First-principles data

TaKTe$_2$ in P6$_3$/mmc, No. 194, temperature: 600, bands: hse06, doping: 20
functional: Boltzmann transport with scattering in proportion to the density of states (r²SCAN's bands fitted to HSE06's, with spin-orbit coupling)
thermoelectric power for 10²⁰ electrons/cm³ at 600 K assuming a relaxation time inversely proportional to the density of states: -303 μV/K
thermopower at p = 10²⁰ cm⁻³ and T = 600 K with a scattering rate proportional to the density of states: 92 μV/K

KClO$_2$ in Cmcm, No. 63
functional: r²SCAN
ε$_∞$: 2.50
minimum optical phonon frequency at q = 0: -31 cm⁻¹
maximum phonon frequency ω$_{max}$ at Γ (with NAC): 894 cm⁻¹

AlTa$_5$C$_4$ in R-3m, No. 166, compare: mixture
functional: BEEF-vdW
BEEF-vdW formation energy: -0.513 eV per atom
σ(ΔE$_f$) over the BEEF-vdW ensemble: 0.165 eV per atom
uncertainty in the energy above the competing-phase mixture: 8 meV per atom
fraction of the ensemble in which it is lower in energy than the mixture of competing phases: 0.0 %

BaOs2P2 in I4/mmm
functional: PBEsol with the coupling to phonons
electronic specific heat coefficient γ: 5.76 mJ/(mol K²)